Computed values

[optPBE-vdW] orthorhombic LaCN2F (Cmcm, no. 63), (100)-oriented surface, 5.8 Å thick layer: electron affinity = 2.1 eV
[HSE06+D3] monoclinic ZrSnS2Se2 (C2/m, no. 12), 2D sheet, 2-layer stack: electron affinity = 6.0 eV
[hybrid DFT (HSE06)] Ga2TeSe, neutral tellurium vacancy (V_Te) in a sheet, 32-atom supercell: electron affinity = 4.1 eV
[hybrid DFT (HSE06)] monoclinic CaSe2O5 (C2/c, no. 15), (001)-oriented surface, 8.0 Å thick layer: electron affinity = 2.1 eV
[DFT (PBEsol)] SnSSe, sheet: electron affinity = 5.3 eV
[HISS] CaSn2O3 (Pnma), sheet, 1 layer: electron affinity = 2.4 eV
[DFT (r2SCAN)] trigonal PbCdSnS3 (P3m1, no. 156), (11-20)-oriented surface, 8.1 Å thick layer: electron affinity = 3.2 eV
[DFT (LDA)] tetragonal Rb4KI5 (I4/mmm, no. 139), (001)-oriented surface, 18.1 Å thick layer: electron affinity = 2.3 eV
[HSE12] ZrS2I2, Se substituting for I in a sheet, 1 in 12: electron affinity = 5.2 eV
[WC] monoclinic Sn5GeSe6 (C2/m, no. 12), (010)-oriented surface, 12.5 Å thick layer: electron affinity = 3.8 eV
[r2SCAN+D3(BJ)] monoclinic LiTiSi2O6 (C2/c, no. 15), (001)-oriented surface, 7.4 Å thick layer: electron affinity = 4.5 eV
[hybrid DFT (HSE06)] GeS, substitutional copper on the germanium site (Cu_Ge) in a sheet, 1/16 substitution (remark: doubtful): electron affinity = 6.1 eV
[vdW-DF] monoclinic W2S3Se (P21/m, no. 11), 2D sheet, 2-layer stack: electron affinity = 3.9 eV
[DFT (LDA)] Al6PAs5 (Cm), (010) surface, 18.0 Å film: electron affinity = 4.7 eV
[DFT (PBEsol)] trigonal Cd2ZnSe3 (P31m, no. 157), (10-10)-oriented surface, 6.3 Å thick layer: electron affinity = 4.0 eV
[DFT (r2SCAN)] orthorhombic In3Al2P3As2 (Imm2, no. 44), (100)-oriented surface, 6.1 Å thick layer: electron affinity = 4.7 eV
[DFT (r2SCAN)] LaScO3 (P-6m2), (11-20) surface, 8.9 Å film: electron affinity = 3.9 eV
[HLE16] rhombohedral Pb4GeTe5 (R-3m, no. 166), (11-20)-oriented surface, 6.7 Å thick layer: electron affinity = 4.9 eV
[DFT (PBEsol)] InAl3N2As2 (P3m1), (11-20) surface, 7.3 Å film: electron affinity = 4.5 eV
[DFT (r2SCAN)] hexagonal BaCdOPo (P63mc, no. 186), (11-20)-oriented surface, 6.7 Å thick layer: electron affinity = 2.6 eV
[DFT (r2SCAN)] SrPb4Se5 (Immm), (010) surface, 12.2 Å film: electron affinity = 3.0 eV
[DFT (LDA)] orthorhombic HCdOF (Pmn21, no. 31), (100)-oriented surface, 12.1 Å thick layer: electron affinity = 4.8 eV
[hybrid DFT (HSE06)] orthorhombic Ag2GeSSe2 (Cmc21, no. 36), (100)-oriented surface, 6.1 Å thick layer: electron affinity = 3.9 eV
[hybrid DFT (HSE06)] Hf3Zr2Se10, 2D sheet: electron affinity = 4.9 eV
[DFT (PBEsol)] rhombohedral MgPbSe2 (R3m, no. 160), (11-20)-oriented surface, 10.0 Å thick layer: electron affinity = 3.4 eV
[DFT (r2SCAN)] Rb4BeP2, slab cut parallel to the (11-20) plane, roughly 9 angstroms thick, using the ordered phase's crystallographic axes, outermost beryllium atoms replaced by tin: electron affinity = 2.3 eV
[rev-vdW-DF2] GeSbTe (Pnna), sheet, 2 layers: electron affinity = 4.2 eV
[HSEsol] rhombohedral Cd4HgSe5 (R3m, no. 160), (11-20)-oriented surface, 6.5 Å thick layer: electron affinity = 4.1 eV
[HISS] tetragonal SrNi2P2 (I4/mmm, no. 139), (100)-oriented surface, 3.9 Å thick layer: electron affinity = 4.5 eV
[DFT (r2SCAN)] tetragonal Sn2GeSi (I-42d, no. 122), (110)-oriented surface, 4.3-Å-thick slab passivated with hydrogen: electron affinity = 3.1 eV
[DFT (LDA)] trigonal Sn2PtSe6 (P-31m, no. 162), 2D sheet, 4-layer stack: electron affinity = 5.0 eV
[rev-vdW-DF2+U] Th2S2SeH2, 2D sheet: electron affinity = 4.6 eV